low-density a-InGaZnO4 model with ρ = 4.75 g·cm⁻³, O atom (bonded to 2 Ga and 1 Zn at 1.82 to 2.00 Å), quenched sample no. 8, free of defects by r2SCAN with semicore states (remark: such values missed their lab check; a learned potential made the glass) → ¹⁷O quadrupolar coupling constant C_Q 4.98 MHz